Calculated properties

| crystal | space group | system | theory | remark | ⁹¹Zr isotropic hyperfine coupling constant [MHz] |
|---|---|---|---|---|---|
| monoclinic zirconia | #14 | Cu_Zr defect, charge 0, spin 1/2, about C1 symmetry, nucleus: Zr with 7 O at 2.04 to 2.27 Å, 4.74 Å from the atom with the most spin | r2SCAN on HSE06 geometries | hardly checked against measurements for such a metal; the isotropic part is numerically unsure by about 3 MHz; the isotropic part lacks core polarization; in a test radical the isotropic part was over 25% off the all-electron value | -3.24 |